Computed values

Q: What does PBEsol on HSE06 geometries give for a missing Sn atom next to a H interstitial in tetragonal rutile tin dioxide (charge -2, spin 1/2, about C1 symmetry, nucleus: Sn with 6 O at 2.06 to 2.08 Å, 3.58 Å from the atom with the most spin) (remark: the isotropic part lacks core polarization)?
A: The isotropic ¹¹⁹Sn hyperfine coupling constant A_iso is 30.6 MHz and the anisotropic ¹¹⁹Sn hyperfine coupling constant b (A∥ = a + 2b) is -0.82 MHz.